Computed values

With HISS, we obtain for CaIn2SnO6 (R3) a theoretical bandgap of 4.51 eV.
With SCAN+rVV10, we obtain for rhombohedral Hg2Zn3SSe4 (#160) (+3.6% biaxial strain in the (11-20) plane) a theoretical bandgap of 0.00 eV.
Calculations on monoclinic In2Ga2Se3Te (#8) with SevenNet-0+D3(BJ) (machine-learned potential) (remark: without LO-TO splitting) yield a highest phonon wavenumber at q = 0 (without LO–TO splitting) of 254 cm^-1.
Calculations on hexagonal WMoS4 (#187) (+4.5% biaxial strain in the (0001) plane, other dimensions held) with vdW-DF-cx yield an E_strain of 59.13 meV/atom and a ⟨σ∥⟩ (tension positive) of 11.14 GPa.
Calculations on rhombohedral Al4Ga2Sb5As (#146) with PBEsol (remark: doubtful) yield a static dielectric constant of 14.2.
Calculations on trigonal lutetium oxyselenide (Lu2O2Se) (#164) with r2SCAN yield a static dielectric constant of 13.6.
Calculations on GaAlNAs (P-4m2) with PBEsol yield a theoretical bandgap of 0.00 eV.
Calculations on ZrAuIn (P63mc) with HSE06 yield a volume per atom of 20.9 Å^3/atom.
Calculations on hexagonal ScPdGa (#187) with PBEsol yield an intrinsic resistivity at 300 K of 50.7 uOhm cm.
Calculations on orthorhombic ReCoB2 (#38) with TM yield a volume per atom of 8.9 Å^3/atom.
With MACE-MPA-0 (machine-learned potential), we obtain for Zr3Ti3Ge2P (P-62m) a ΔHf of -0.93 eV atom⁻¹.
Calculations on tetragonal Zr3In2Al (#123) with OFR2 yield a volume per atom of 20.6 Å^3/atom.